Computed values

Crystal  Space group  Functional  Remark  Total magnetic moment per atom [Bohr magnetons per atom]
Ac₄Pt₃  I4̄3d  r²SCAN  -  0.00
WMoBC  Cmcm  r²SCAN  -  0.00
NaTl₃Te₄  I422  r2SCAN+rVV10  -  0.00
Mg₃Ti₂B₂O₄  R3̄m  r²SCAN  -  0.00
Li₂PdSb  P6₃/mmc  r²SCAN  -  0.00
gamma-P₃N₅  -  HSE06  -  0.00
Cs₂SiF₆  Fm3̄m  HSE06  -  0.00
Y₂Au₂In  P4/mbm  r²SCAN  -  0.00
ScAsTe  P4/nmm  r2SCAN+rVV10  -  0.00
KBeB3O6  R3  r²SCAN  -  0.00
Rb3Lu(PO4)2  P-3  r²SCAN  -  0.00
AlRhO₃  C2/m  r²SCAN  -  0.00
CsCuS  Cmcm  r2SCAN+rVV10  -  0.00
GaTeI  P3̄m1  r2SCAN+D4  -  0.00
LuTiNbO6  Cm  r²SCAN  -  0.00
OsIrAlB₂  P4/nmm  r²SCAN  -  0.00
Hf₃Zr₃TcBi₂  P6̄2m  r²SCAN  the magnetic order is undecided  0.03
PbI₂  I4₁/amd  r2SCAN+rVV10  -  0.00
BeAs  P4/nmm  r2SCAN+rVV10  -  0.00
Li7Sc7Al6  P4/mmm  PBEsol  -  0.00
LaSb₂Te  Cmcm  r²SCAN  -  0.00
NbCuBe₄  F4̄3m  r²SCAN  -  0.00
Pd2In3  P-3m1  r2SCAN+rVV10  -  0.00
IrBeSi  F4̄3m  r²SCAN  -  0.00